| Formula | Symmetry | Functional | Result |
|---|---|---|---|
| tetragonal barium platinum tin silicide BaPtSn2Si | I4mm | r2SCAN | Ba 5p orbital occupancy per atom 6.0; centre of gravity of the occupied Ba 5p states with respect to the Fermi energy -13.62 eV; Pt 5d orbital occupancy per atom 9.1; centre of gravity of the occupied Pt 5d states with respect to the Fermi energy -3.75 eV; Sn 5s orbital occupancy per atom 1.6; centre of gravity of the occupied Sn 5s states with respect to the Fermi energy -7.21 eV |
| Au3Sn2Sb2 | C2/m | r2SCAN+rVV10 | Sb 5s orbital occupancy per atom 1.8; centre of gravity of the occupied Sb 5s states with respect to the Fermi energy -9.43 eV; Sb 5p orbital occupancy per atom 3.4; centre of gravity of the occupied Sb 5p states with respect to the Fermi energy -3.42 eV |
| monoclinic AgAsO4 | C2/c | r2SCAN | Ag 4d orbital occupancy per atom 9.0; Ag 4d-band center vs. VBM (occupied states) -3.53 eV; As 4s orbital occupancy per atom 0.5; As 4s-band center vs. VBM (occupied states) -8.48 eV; As 4p orbital occupancy per atom 1.2; As 4p-band center vs. VBM (occupied states) -4.52 eV |
| orthorhombic strontium lanthanum platinum germanide SrLaPt2Ge4 | Amm2 | r2SCAN | Ge 4s orbital occupancy per atom 1.5; centre of gravity of the occupied Ge 4s states with respect to the Fermi energy -8.82 eV; Ge 4p orbital occupancy per atom 2.9; centre of gravity of the occupied Ge 4p states with respect to the Fermi energy -3.26 eV |
| cubic lanthanum rhodium silicide La3Rh4Si4 | I-43m | r2SCAN | Si 3p orbital occupancy per atom 2.7; centre of gravity of the occupied Si 3p states with respect to the Fermi energy -3.50 eV |
| LaCu6Al6 | Immm | r2SCAN | La 5d orbital occupancy per atom 2.9; centre of gravity of the occupied La 5d states with respect to the Fermi energy -2.51 eV; La 4f orbital occupancy per atom 0.2; centre of gravity of the occupied La 4f states with respect to the Fermi energy -2.21 eV; Cu 3d orbital occupancy per atom 9.7; centre of gravity of the occupied Cu 3d states with respect to the Fermi energy -3.56 eV |
| tetragonal NiPdZnAl intermetallic | P4mm | r2SCAN | Al 3p orbital occupancy per atom 2.5; centre of gravity of the occupied Al 3p states with respect to the Fermi energy -4.38 eV |
| monoclinic zirconium vanadium zinc nitride Zr2V4Zn3N3 | C2/c | r2SCAN | Zr 4d orbital occupancy per atom 3.1; centre of gravity of the occupied Zr 4d states with respect to the Fermi energy -2.56 eV; V 3d orbital occupancy per atom 3.8; centre of gravity of the occupied V 3d states with respect to the Fermi energy -2.43 eV; Zn 3d orbital occupancy per atom 9.9; centre of gravity of the occupied Zn 3d states with respect to the Fermi energy -7.26 eV |
| trigonal Ca3LaZn8 intermetallic | P3m1 | r2SCAN | La 5d orbital occupancy per atom 3.3; centre of gravity of the occupied La 5d states with respect to the Fermi energy -1.91 eV; La 4f orbital occupancy per atom 0.2; centre of gravity of the occupied La 4f states with respect to the Fermi energy -1.07 eV; Zn 3d orbital occupancy per atom 10; centre of gravity of the occupied Zn 3d states with respect to the Fermi energy -7.36 eV |
| triclinic SbP4O12 | P-1 | r2SCAN | Sb 5s orbital occupancy per atom 1.3; Sb 5s-band center vs. VBM (occupied states) -6.98 eV; Sb 5p orbital occupancy per atom 1.1; Sb 5p-band center vs. VBM (occupied states) -6.89 eV; P 3p orbital occupancy per atom 1.1; P 3p-band center vs. VBM (occupied states) -6.57 eV |
| tetragonal SrIn5Ga intermetallic | P4/mmm | r2SCAN | Ga 4p orbital occupancy per atom 2.2; centre of gravity of the occupied Ga 4p states with respect to the Fermi energy -3.98 eV |
| tetragonal strontium copper gold antimonide Sr2Cu3AuSb4 | P-4m2 | r2SCAN | Cu 3d orbital occupancy per atom 9.8; centre of gravity of the occupied Cu 3d states with respect to the Fermi energy -3.16 eV; Au 5d orbital occupancy per atom 9.7; centre of gravity of the occupied Au 5d states with respect to the Fermi energy -4.97 eV; Sb 5s orbital occupancy per atom 1.8; centre of gravity of the occupied Sb 5s states with respect to the Fermi energy -9.63 eV |
| tetragonal In2Ag2Pd2ZrMg | P-4m2 | r2SCAN | Zr 4d orbital occupancy per atom 3.0; centre of gravity of the occupied Zr 4d states with respect to the Fermi energy -2.42 eV; Pd 4d orbital occupancy per atom 9.4; centre of gravity of the occupied Pd 4d states with respect to the Fermi energy -3.30 eV; Ag 4d orbital occupancy per atom 9.8; centre of gravity of the occupied Ag 4d states with respect to the Fermi energy -5.56 eV |
| orthorhombic AgRbIBr6 | Imm2 | r2SCAN+rVV10 | Rb 4p orbital occupancy per atom 6.0; Rb 4p-band center vs. VBM (occupied states) -9.63 eV; Ag 4d orbital occupancy per atom 9.6; Ag 4d-band center vs. VBM (occupied states) -3.69 eV; I 5p orbital occupancy per atom 4.2; Br 4p orbital occupancy per atom 5.4 |
| Zr4AgIn5 | P4/mmm | r2SCAN | Zr 4d orbital occupancy per atom 3.1; centre of gravity of the occupied Zr 4d states with respect to the Fermi energy -1.63 eV; Ag 4d orbital occupancy per atom 9.8; centre of gravity of the occupied Ag 4d states with respect to the Fermi energy -5.54 eV; In 5s orbital occupancy per atom 1.1; centre of gravity of the occupied In 5s states with respect to the Fermi energy -6.22 eV |
| tetragonal La4NiAg3 intermetallic | P4/mmm | r2SCAN | Ag 4d orbital occupancy per atom 9.7; centre of gravity of the occupied Ag 4d states with respect to the Fermi energy -5.10 eV |